Q: What does HSE06 hybrid DFT give for BrHg2NaO2 (P6222)?
A: The calculated least direct gap is 3.21 eV.

Task: estimate the r2SCAN meta-GGA result for B3K3N3Na (P3).
Answer: volume 32 Å³/atom

In the lab, BaHf0.5Ti0.5O3 (alloy, amorphous) shows an optical gap of 4.6 eV (film, spectroscopic ellipsometry).
Q: What does HSE06 hybrid DFT give for Ba2HfTiO6 (Fm-3m)?
A: The calculated band gap is 4.0 eV.

Q: What does r2SCAN+rVV10 give for Au2Bi2CuK3 (C2/m)?
A: The hole mass in the heaviest direction is 1.54 mₑ, the holes' distance to the next band at their edge is 0.27 eV, the electrons' least distance to the next band, among the states near their edge is 0.76 eV, the holes' least distance to the next band, among the states near their edge is 0.18 eV, the mean mass of the heavier carrier is 0.51 mₑ and the contrast between the electrons' and the holes' directions is 7.0.